Simulation summary

Calculations on Y2ZnGa in Fm-3m with r2SCAN yield a real relative permittivity (n² − k²) at 633 nm of 3.4 and an imaginary part of the dielectric function at 633 nm of 25.

Calculations on Sn15Os3O14 in Cm, monoclinic with r2SCAN yield a shortest Sn–O bond length of 2.03 Å and a shortest Sn–Os bond length of 2.54 Å.